First-principles data

vdW-DF-C09 gives Pt substituting for Ir (site 2 of 3) in Ru3Ir (P3m1) (16.7% Pt) (remark: doubtful: differences from other cells or methods may come from unequal k-meshes, smearings or other settings) a near-Fermi-level density of states (DOS, window half-width ≈ 0.4 eV) of 0.892 states/eV per atom. SevenNet-l3i5 (machine-learned potential) gives a (110) slab of cubic K2GeF6 (5.8 Å thick layer) an E_surf of 0.17 J m⁻². HSE12s predicts that a Nb substitutional in Ni (site fraction 1/27) (remark: doubtful: the cells may be in different spin or electronic states, so their differences needn't come from the stated change) has a near-Fermi-level density of states (DOS, window half-width ≈ 0.4 eV) of 0.287 states/eV per atom, a spin polarization near E_F of -20.31 %, a total magnetic moment per cell of 23.63 μ_B and a max. atomic spin moment m_s of 1.235 μ_B. r²SCAN predicts that a (10-10) slab of hexagonal TaMoSi (P-62m) (6.0 Å thick layer) has a work function Φ of 4.58 eV. GGA-PBEsol predicts that NiGa3 (P42/mnm) has a unit-cell edge length a of 6.175 Å, a cell length c of 6.576 Å, a ρ_calc of 7.096 g/cm3, an avg. NN distance r_NN of 2.363 Å and an average bond length from Ni to its 9 closest atoms of 2.450 Å. r²SCAN predicts that orthorhombic Ta3Nb2C5 (Immm) has a near-Fermi-level density of states (DOS, window half-width ≈ 0.2 eV) of 0.319 states/eV per atom. HSE predicts that the (110) surface of TaMn2Ge (Fm-3m) (8.3 Å film) (remark: doubtful: it includes the strain energy of another functional's geometry) has an E_surf of 1.33 J m⁻². HSE predicts that a neutral Zr monovacancy (site 2 of 2) in orthorhombic MgZr3N (Pmmm) (30-atom host supercell, chemical potentials taken from the elemental phases) (remark: doubtful: it includes the strain energy of another functional's geometry) has a defect formation energy of 2.91 eV. GGA-PBEsol predicts that a (110) slab of monoclinic CaZnP (C2/m) (14.9 Å thick layer) has a work function Φ of 3.73 eV. GAM predicts that a (100) slab of monoclinic Ni4ZnAl (C2/m) (3.8 Å thick layer) has a work function Φ of 4.25 eV. vdW-DF-cx gives a (11-20) slab of hexagonal ScAgGe (P-6m2) (8.6 Å thick layer) a work function Φ of 3.89 eV. HISS+SOC predicts that a (100) slab of tetragonal Zr2AuAl2 (P4/mbm) (16.4 Å thick layer) has a calculated bandgap of 0.00 eV.